compound  symmetry  case  functional  static dielectric constant ε$_s$ (AMSET input)  effective polar phonon energy [meV]
MgCdSe2  Pna21  temperature: 900, bands: hse06, carriers: electrons, doping: 19  phonons at Γ and the response to a field (r²SCAN)  8.1  29
MgP$_2$ (magnesium phosphide)  I4$_1$22  -  phonons at Γ and the response to a field (r²SCAN)  10.8  31
CuIn$_5$Se$_4$S$_4$  P$\bar{4}$2m  -  phonons at Γ and the response to a field (r²SCAN)  11.4  22
CuMgAuSiTe4  I-4  -  phonons at Γ and the response to a field (r²SCAN+rVV10)  12.4  17
stannite-type Cu$_2$HgGeS$_4$  -  -  phonons at Γ and the response to a field (r²SCAN)  15.3  20
Mg2BN2Br  C2/c  -  phonons at Γ and the response to a field (r²SCAN)  9.0  36
MgBeGe$_2$As$_4$  I$\bar{4}$  -  phonons at Γ and the response to a field (r²SCAN)  12.7  36
Cs$_2$Sn$_2$O$_3$ (cesium tin oxide)  Pnma  -  phonons at Γ and the response to a field (r²SCAN+rVV10)  7.6  26